First-principles data

1. BaNiF6 (space group R-3m), +1.5% biaxial strain in the (0001) plane: r2SCAN (remark: doubtful) mean electron mass 2.26 m_e
2. Cs2Rb2KCuBi2 (space group R-3m): PBEsol mean electron mass 0.13 m_e
3. AlGaRh2Fe2Ti2 (space group #115): HISS (remark: doubtful) mean electron mass 1.24 m_e
4. SNF3 (space group #62), external pressure of 2 GPa: v2-sregTM mean electron mass 0.73 m_e
5. C14H12F12I2N2 (space group #2), external pressure of 4 GPa: HISS (remark: doubtful) mean electron mass 6.89 m_e
6. hexagonal WO3 (space group #191), applied [1-100]–[0001] shear of +2.25%: SOGGA mean electron mass 0.24 m_e; vs measured: unstrained WO3 (P21/c): electron mass = 0.9 m_e (298 K, approximate value)
7. monoclinic tetrathiafulvalene (C6H4S4), +1% biaxial strain parallel to (001): HSE06+D3(BJ) (remark: doubtful) mean electron mass 1.37 m_e
8. SnSi4O9 (space group #5): r2SCAN+rVV10 (remark: doubtful) mean electron mass 1.41 m_e
9. CdSn3S4 (space group R-3m): N12 (remark: doubtful: the gap is so narrow that the bands may be inverted) mean electron mass 0.16 m_e
10. Fe2Sr2NaN3 (space group #15), -3% uniaxial strain parallel to [100]: r2SCAN mean electron mass 1.48 m_e
11. BrI (space group #63), -1% biaxial strain parallel to (001): r2SCAN+D3(BJ) mean electron mass 0.70 m_e
12. Ga2Al3BAs6 (space group Cm), -1.2% biaxial strain in the (010) plane: LAK mean electron mass 0.24 m_e
13. rhombohedral Bi2Te3: r2SCAN mean electron mass 0.12 m_e; vs measured: electron mass = 0.58 m_e (tetradymite, density-of-states)
14. AlGa6P6As (space group #160): r2SCAN mean electron mass 0.34 m_e
15. C10H4Cl5NO2S (space group #2), -3% axial strain along [001] at fixed cross-section: r2SCAN+rVV10 (remark: doubtful) mean electron mass 4.02 m_e
16. Rb3TcO4 (space group I-42m), -1% uniaxial strain along [100]: mBJ mean electron mass 3.20 m_e
17. La3NbO7 (space group Pnma), +2.4% biaxial strain in the (100) plane, other dimensions held: HSE06 (remark: doubtful) mean electron mass 1.49 m_e
18. Bi3Ag4SbO4S4 (space group #107): r2SCAN mean electron mass 0.27 m_e
19. Cd3Mg3Se2Te4 (space group #156): r2SCAN mean electron mass 0.16 m_e
20. SnBr2I2 (space group #15), external pressure of 1.5 GPa: LDA (remark: doubtful) mean electron mass 0.60 m_e
21. Ga4AlAs5 (space group I-4), +1.5% biaxial strain in the (001) plane, other dimensions held: PBEsol mean electron mass 0.03 m_e
22. Ga5In2P7 (space group #160), +4.5% uniaxial strain parallel to [0001]: PBEsol mean electron mass 0.07 m_e
23. C10H8Br2Cl2N2Pd (space group #2), external pressure of 0.5 GPa: vdW-DF-C09 (remark: doubtful) mean electron mass 7.09 m_e
24. ZnAg2Cl4 (space group #40): PBEsol mean electron mass 0.38 m_e
25. C5H4N2O3Se2 (space group #2): HSE06+D3 mean electron mass 2.75 m_e
26. CH7P7O4 (space group #7): rVV10 mean electron mass 2.64 m_e
27. Ti3Si5C8 (space group #156), using the Zr3Si5C8 cell parameters: PBEsol mean electron mass 1.29 m_e
28. C4H5BrIN3 (space group P-1): r2SCAN+D3(BJ) (remark: doubtful) mean electron mass 4.84 m_e
29. 15R-SiC, applied [11-20]–[1-100] shear of +0.75%: r2SCAN (remark: doubtful) mean electron mass 0.35 m_e; vs measured: unstrained SiC (15R, R3m): electron mass = 1 m_e
30. ordered GeSe0.5Te0.5 (space group #31), +2.4% biaxial strain parallel to (010): rev-vdW-DF2 mean electron mass 0.26 m_e
31. Ag2MgBaAs2O8 (space group #147): r2SCAN mean electron mass 0.36 m_e
32. HfBaSb2O8 (space group #12): HSE06 mean electron mass 0.48 m_e